First-principles data

harmonic transition-state theory on rev-vdW-DF2 predicts that the reaction Ru(C2H5)Cp(CO)2* → RuCp(CO)2* + C2H5* on Ru(10-15) precovered with 1.8 (Cp) per nm² (supercell area of 1.69 nm²) (remark: this method missed its lab check on clean surfaces' barriers; the barrier may be far too high, as the path may not begin at the reactant's lowest pose; may be too fast, as any rise to the separated fragments isn't counted) has a log10 of the forward rate constant in s⁻¹ (200 °C) of 2.6, a log10 of the forward rate constant in s⁻¹ (300 °C) of 4.4, a log10 of the forward rate constant in s⁻¹ (400 °C) of 5.6 and a log10 of the reaction probability per collision from the gas (300 °C, if the layer doesn't block it) of 0.0.
harmonic transition-state theory on RPBE//rev-vdW-DF2 gives the reaction NH3* + O* → NH2* + OH* on Al-terminated Ni2Al3(10-11) a log10 of the forward rate constant in s⁻¹ (200 °C, per site at unit coverages) of 9.2, a log10 of the forward rate constant in s⁻¹ (300 °C, per site at unit coverages) of 9.6, a log10 of the forward rate constant in s⁻¹ (400 °C, per site at unit coverages) of 10.0 and a log10 of the backward rate constant in s⁻¹ (300 °C, per site at unit coverages) of 7.8.
harmonic transition-state theory on r2SCAN+rVV10//rev-vdW-DF2 gives the bond-breaking step that turns adsorbed CHCCHCC into adsorbed CHCCCC plus hydrogen adatom on Al/Ru-terminated RuAl(110) (remark: the same calculation in rev-vdW-DF2 missed its lab check on barriers; the slab's lower magnetic state isn't used) a log10 of the forward rate constant in s⁻¹ (200 °C) of -0.8, a log10 of the forward rate constant in s⁻¹ (300 °C) of 1.7, a log10 of the forward rate constant in s⁻¹ (400 °C) of 3.5 and a log10 of the backward rate constant in s⁻¹ (300 °C, per site at unit coverages) of 5.5.
harmonic transition-state theory on optB88-vdW//rev-vdW-DF2 gives the decomposition of surface-bound CF2C(O)CC(CF3)O to surface-bound CF3C(O)CC(CF)O and fluorine adatom on Rh(100) (remark: the same calculation in rev-vdW-DF2 missed its lab check on barriers) a log10 of the forward rate constant in s⁻¹ (200 °C) of 8.8, a log10 of the forward rate constant in s⁻¹ (300 °C) of 9.6, a log10 of the forward rate constant in s⁻¹ (400 °C) of 10.2 and a log10 of the backward rate constant in s⁻¹ (300 °C, per site at unit coverages) of 2.2.
harmonic transition-state theory on RPBE//rev-vdW-DF2 predicts that the reaction MoHCp(CO)3* → MoH(CO)3* + (Cp)* on Mo(110) precovered with 9.1 CO per nm² (1.75 nm² cell) (remark: only an estimate, as no saddle converged; may be too fast, as any rise to the separated fragments isn't counted) has a log10 of the forward rate constant in s⁻¹ (200 °C) of -28.0, a log10 of the forward rate constant in s⁻¹ (300 °C) of -20.3, a log10 of the forward rate constant in s⁻¹ (400 °C) of -14.8 and a log10 of the reaction probability per collision from the gas (300 °C, if the layer doesn't block it) of -36.5.
harmonic transition-state theory on r2SCAN+rVV10//rev-vdW-DF2 predicts that the elementary step IrO(cod)(ads) → IrO(ads) + cod(ads) on Ir(100) (cod: 1,5-cyclooctadiene) (remark: the same calculation in rev-vdW-DF2 missed its lab check on barriers; further bonds break past the saddle) has a log10 of the forward rate constant in s⁻¹ (200 °C) of -12.4, a log10 of the forward rate constant in s⁻¹ (300 °C) of -7.8, a log10 of the forward rate constant in s⁻¹ (400 °C) of -4.5 and a log10 of the backward rate constant in s⁻¹ (300 °C, per site at unit coverages) of -15.9.
harmonic transition-state theory on RPBE//rev-vdW-DF2 predicts that surface Ni(CH2CHCH2)2 splitting into Ni(CH2CHCH2) and CH2CHCH2, all adsorbed, on Ni/Si-terminated NiSi(111) precovered with 5.2 CH3 per nm² (supercell area of 1.16 nm²) (remark: the saddle has no imaginary mode on a rigid slab; the surface itself rearranges; the layer rearranges into a higher form than its reference, and a lower one may exist; getting through the layer probably has a higher barrier; the saddle is mainly another motion than the bond's breaking; may be too fast, as any rise to the separated fragments isn't counted; the reactant is unbound in this method, so this means little) has a log10 of the forward rate constant in s⁻¹ (200 °C) of -12.9, a log10 of the forward rate constant in s⁻¹ (300 °C) of -9.1 and a log10 of the forward rate constant in s⁻¹ (400 °C) of -6.4.
harmonic transition-state theory on r2SCAN+rVV10//rev-vdW-DF2 predicts that the reaction Al(CH3CH(CH2)CH3)Br2* → Al(CH3CH(CH2)CH3)Br* + Br* on Al-terminated D023-ZrAl3(110) (remark: the same calculation in rev-vdW-DF2 missed its lab check on barriers) has a log10 of the forward rate constant in s⁻¹ (200 °C) of 11.9, a log10 of the forward rate constant in s⁻¹ (300 °C) of 12.0, a log10 of the forward rate constant in s⁻¹ (400 °C) of 12.0, a log10 of the backward rate constant in s⁻¹ (300 °C, per site at unit coverages) of 10.6 and a log10 of the reaction probability per collision from the gas (300 °C) of 0.0.
harmonic transition-state theory on optB88-vdW//rev-vdW-DF2 gives the reaction Cu(Me-amd)* → Cu* + Me-amd* on Al/Cu-terminated θ-CuAl2(101) (Me-amd: N,N'-dimethylacetamidinate) (remark: the same calculation in rev-vdW-DF2 missed its lab check on barriers) a log10 of the forward rate constant in s⁻¹ (200 °C) of 8.4, a log10 of the forward rate constant in s⁻¹ (300 °C) of 9.1, a log10 of the forward rate constant in s⁻¹ (400 °C) of 9.5, a log10 of the backward rate constant in s⁻¹ (300 °C, per site at unit coverages) of 9.9 and a log10 of the reaction probability per collision from the gas (300 °C) of 0.0.
harmonic transition-state theory on r2SCAN+rVV10//rev-vdW-DF2 gives SiH2OH(ads) → SiH2(ads) + OH(ads) on Mo5Si3(110) with Si termination (remark: the same calculation in rev-vdW-DF2 missed its lab check on barriers) a log10 of the forward rate constant in s⁻¹ (200 °C) of 2.9, a log10 of the forward rate constant in s⁻¹ (300 °C) of 4.6, a log10 of the forward rate constant in s⁻¹ (400 °C) of 5.8 and a log10 of the backward rate constant in s⁻¹ (300 °C, per site at unit coverages) of 8.2.
harmonic transition-state theory on optB88-vdW//rev-vdW-DF2 predicts that SiH3N(CH3)2* splitting into N(CH3)2* and SiH3* on the (112) facet of tetragonal MoSi2, Si-terminated, with 2.4 (CH3)3CN per nm² preadsorbed (supercell area of 1.65 nm²) (remark: the same calculation in rev-vdW-DF2 missed its lab check on clean surfaces' barriers; DFT didn't follow the whole path; may be too fast, as any rise to the separated fragments isn't counted) has a log10 of the forward rate constant in s⁻¹ (200 °C) of -4.1, a log10 of the forward rate constant in s⁻¹ (300 °C) of -1.7, a log10 of the forward rate constant in s⁻¹ (400 °C) of 0.1 and a log10 of the reaction probability per collision from the gas (300 °C, if the layer doesn't block it) of -13.5.
harmonic transition-state theory on r2SCAN+rVV10//rev-vdW-DF2 gives the reaction Si3H8* → SiH3SiH2SiH2* + H* on Si-terminated MnP-type RhSi(011) (axes b < a < c) precovered with 12.6 Si per nm² (1.58 nm² cell) (remark: the same calculation in rev-vdW-DF2 missed its lab check on clean surfaces' barriers; the search may have missed a lower arrangement of the layer) a log10 of the forward rate constant in s⁻¹ (200 °C) of 9.6, a log10 of the forward rate constant in s⁻¹ (300 °C) of 9.9, a log10 of the forward rate constant in s⁻¹ (400 °C) of 10.2, a log10 of the backward rate constant in s⁻¹ (300 °C, per site at unit coverages) of 2.2 and a log10 of the reaction probability per collision from the gas (300 °C) of -2.0.
harmonic transition-state theory on r2SCAN+rVV10//rev-vdW-DF2 predicts that Al(CH3)2Cl* → Al(CH3)2* + Cl* on Al/Ir-terminated IrAl(110) with 7.8 Cl/nm² preadsorbed (supercell area of 1.02 nm²) (remark: the same calculation in rev-vdW-DF2 missed its lab check on clean surfaces' barriers; the surface itself rearranges; the layer rearranges into a higher form than its reference, and a lower one may exist; an adsorbed state may be short-lived; it may split as it lands; no saddle was found on the path; may be too fast, as any rise to the separated fragments isn't counted; the reactant is unbound in this method, so this means little) has a log10 of the forward rate constant in s⁻¹ (200 °C) of 5.7, a log10 of the forward rate constant in s⁻¹ (300 °C) of 7.3 and a log10 of the forward rate constant in s⁻¹ (400 °C) of 8.4.
harmonic transition-state theory on optB88-vdW//rev-vdW-DF2 gives the dissociation of Co(CO)4* into Co(CO)3* and CO* on the Co/Si-terminated CoSi(100) surface precovered with 13.7 Si atoms per nm² (supercell area of 1.17 nm²) (remark: the same calculation in rev-vdW-DF2 missed its lab check on clean surfaces' barriers; the surface itself rearranges; the saddle has no imaginary mode on a rigid slab; may be too fast, as any rise to the separated fragments isn't counted) a log10 of the forward rate constant in s⁻¹ (200 °C) of 10.3, a log10 of the forward rate constant in s⁻¹ (300 °C) of 10.8 and a log10 of the forward rate constant in s⁻¹ (400 °C) of 11.0.
harmonic transition-state theory on RPBE//rev-vdW-DF2 predicts that the reaction Sc(N(CH3)2)3* → Sc(N(CH3)2)2* + N(CH3)2* on Al/Sc-terminated Al3Sc(111) precovered with 10.3 H per nm² (2.03 nm² cell) (remark: the surface itself rearranges; may be too fast, as any rise to the separated fragments isn't counted) has a log10 of the forward rate constant in s⁻¹ (200 °C) of 0.8, a log10 of the forward rate constant in s⁻¹ (300 °C) of 2.8 and a log10 of the forward rate constant in s⁻¹ (400 °C) of 4.2.
harmonic transition-state theory on RPBE//rev-vdW-DF2 gives the reaction NiCp(NO)* → Ni(cyclo[CCHCHCHCH])(NO)* + H* on Al/Ni-terminated NiAl(110) precovered with 3.0 (Cp) per nm² (supercell area of 1.64 nm²) (remark: may be too fast, as any rise to the separated fragments isn't counted; the reactant is unbound in this method, so this means little) a log10 of the forward rate constant in s⁻¹ (200 °C) of -6.8, a log10 of the forward rate constant in s⁻¹ (300 °C) of -3.4 and a log10 of the forward rate constant in s⁻¹ (400 °C) of -0.9.
harmonic transition-state theory on RPBE//rev-vdW-DF2 predicts that the step in which adsorbed NH3 and adsorbed F react to give adsorbed NH2 and adsorbed HF on Hf/N-terminated HfN(100) (remark: freeing the products takes more than this barrier; the path's real top is probably higher; only an estimate, as no saddle converged; a reactant or product has no intact minimum) has a log10 of the forward rate constant in s⁻¹ (200 °C, per site at unit coverages) of -4.7, a log10 of the forward rate constant in s⁻¹ (300 °C, per site at unit coverages) of -1.7 and a log10 of the forward rate constant in s⁻¹ (400 °C, per site at unit coverages) of 0.4.
harmonic transition-state theory on optB88-vdW//rev-vdW-DF2 gives the elementary step HfCl4(ads) + SiI3(ads) → HfCl3(ads) + SiClI3(ads) on Si-terminated HfSi(210) (b < c < a axis setting) (remark: the same calculation in rev-vdW-DF2 missed its lab check on barriers; an adsorbate has partly split; close to its periodic image, so may depend on the cell's size; the barrier may be too low, as DFT didn't follow the whole path; a much lower path may exist) a log10 of the forward rate constant in s⁻¹ (200 °C, per site at unit coverages) of -7.2, a log10 of the forward rate constant in s⁻¹ (300 °C, per site at unit coverages) of -3.8 and a log10 of the forward rate constant in s⁻¹ (400 °C, per site at unit coverages) of -1.4.
harmonic transition-state theory on RPBE//rev-vdW-DF2 predicts that the reaction cyclo[C(CCH2)CCHCHCH]* → cyclo[CCCHCHCH]* + CH2C* on Co/Si-terminated CoSi2(110) (remark: the barrier may be too low, as DFT didn't follow the whole path) has a log10 of the forward rate constant in s⁻¹ (200 °C) of -4.9, a log10 of the forward rate constant in s⁻¹ (300 °C) of -1.6 and a log10 of the forward rate constant in s⁻¹ (400 °C) of 0.6.
harmonic transition-state theory on r2SCAN+rVV10//rev-vdW-DF2 predicts that CH3CH2CH3* → CH3CH2CH2* + H*, Al/Cu-terminated η2-CuAl(001), axes b < c < a (remark: the same calculation in rev-vdW-DF2 missed its lab check on barriers) has a log10 of the forward rate constant in s⁻¹ (200 °C) of -2.0, a log10 of the forward rate constant in s⁻¹ (300 °C) of 0.4, a log10 of the forward rate constant in s⁻¹ (400 °C) of 2.1, a log10 of the backward rate constant in s⁻¹ (300 °C, per site at unit coverages) of 0.7 and a log10 of the reaction probability per collision from the gas (300 °C) of -11.9.
harmonic transition-state theory on optB88-vdW//rev-vdW-DF2 predicts that cyclo[CCHCHCHCH](ads) → cyclo[CCCHCHCH](ads) + H(ads) on Si/Ti-terminated TiSi2(131) (C54 structure, axes a < b < c) (remark: the same calculation in rev-vdW-DF2 missed its lab check on barriers) has a log10 of the forward rate constant in s⁻¹ (200 °C) of 3.9, a log10 of the forward rate constant in s⁻¹ (300 °C) of 5.6, a log10 of the forward rate constant in s⁻¹ (400 °C) of 6.7 and a log10 of the backward rate constant in s⁻¹ (300 °C, per site at unit coverages) of 5.3.
harmonic transition-state theory on rev-vdW-DF2 predicts that the reaction SiH4* + Br* → SiH3* + HBr* on Si-terminated Mo3Si(110) precovered with 7.4 Br per nm² (1.35 nm² cell) (remark: this method missed its lab check on clean surfaces' barriers; the barrier may be too high, as the path starts above the reactants' lowest state; the layer rearranges into a higher form than its reference, and a lower one may exist; only an estimate, as no saddle converged) has a log10 of the forward rate constant in s⁻¹ (200 °C, per site at unit coverages) of -23.0, a log10 of the forward rate constant in s⁻¹ (300 °C, per site at unit coverages) of -17.2 and a log10 of the forward rate constant in s⁻¹ (400 °C, per site at unit coverages) of -13.0.
harmonic transition-state theory on r2SCAN+rVV10//rev-vdW-DF2 gives the reaction AlCl3* → AlCl2* + Cl* on Al-terminated Al3Ta(110) precovered with 3.6 N(CH3)2 per nm² (1.4 nm² cell) (remark: the same calculation in rev-vdW-DF2 missed its lab check on clean surfaces' barriers; no saddle, and the path may rise further; may be too fast, as any rise to the separated fragments isn't counted) a log10 of the forward rate constant in s⁻¹ (200 °C) of 2.5, a log10 of the forward rate constant in s⁻¹ (300 °C) of 4.2, a log10 of the forward rate constant in s⁻¹ (400 °C) of 5.5 and a log10 of the reaction probability per collision from the gas (300 °C, if the layer doesn't block it) of 0.0.
harmonic transition-state theory on optB88-vdW//rev-vdW-DF2 gives the decomposition of surface-bound CH3CH2I to surface-bound CH3CHI and hydrogen adatom on Pt(111) (remark: the same calculation in rev-vdW-DF2 missed its lab check on barriers) a log10 of the forward rate constant in s⁻¹ (200 °C) of 2.4, a log10 of the forward rate constant in s⁻¹ (300 °C) of 4.2, a log10 of the forward rate constant in s⁻¹ (400 °C) of 5.5, a log10 of the backward rate constant in s⁻¹ (300 °C, per site at unit coverages) of 2.3 and a log10 of the reaction probability per collision from the gas (300 °C) of -2.0.
harmonic transition-state theory on RPBE//rev-vdW-DF2 predicts that the bond-breaking step that turns adsorbed CH2CHCCH into adsorbed CH2CHCC plus hydrogen adatom on Si/Ti-terminated Ti5Si3(0001) (remark: the program warned about an electronic state) has a log10 of the forward rate constant in s⁻¹ (200 °C) of -1.5, a log10 of the forward rate constant in s⁻¹ (300 °C) of 1.1, a log10 of the forward rate constant in s⁻¹ (400 °C) of 2.9, a log10 of the backward rate constant in s⁻¹ (300 °C, per site at unit coverages) of -2.3 and a log10 of the reaction probability per collision from the gas (300 °C) of 0.0.
harmonic transition-state theory on rev-vdW-DF2 gives the reaction Ni(CH2CHCH2)2* → Ni(CH2CHCH2)(CH2CHCH)* + H* on Si-terminated NiSi2(111) precovered with 7.8 Cl per nm² (1.15 nm² cell) (remark: this method missed its lab check on clean surfaces' barriers; it may split as it lands; the surface itself rearranges; the layer rearranges into a higher form than its reference, and a lower one may exist; may be too fast, as any rise to the separated fragments isn't counted) a log10 of the forward rate constant in s⁻¹ (200 °C) of -9.2, a log10 of the forward rate constant in s⁻¹ (300 °C) of -5.5 and a log10 of the forward rate constant in s⁻¹ (400 °C) of -2.9.
harmonic transition-state theory on RPBE//rev-vdW-DF2 gives the reaction TaHCp2(NH)* → TaHCp2* + NH* on N-terminated ε-TaN(10-11) a log10 of the forward rate constant in s⁻¹ (200 °C) of 6.8, a log10 of the forward rate constant in s⁻¹ (300 °C) of 7.9 and a log10 of the forward rate constant in s⁻¹ (400 °C) of 8.7.
harmonic transition-state theory on rev-vdW-DF2 gives surface Rh(CH2CHCH2)(CO)2 splitting into Rh(CH2CHCH2)(CO) and CO, all adsorbed, on Al/Rh-terminated RhAl(110) precovered with 4.0 Al(CH3) per nm² (supercell area of 1.01 nm²) (remark: this method missed its lab check on clean surfaces' barriers; an adsorbed state may be short-lived) a log10 of the forward rate constant in s⁻¹ (200 °C) of 12.0, a log10 of the forward rate constant in s⁻¹ (300 °C) of 12.1 and a log10 of the forward rate constant in s⁻¹ (400 °C) of 12.3.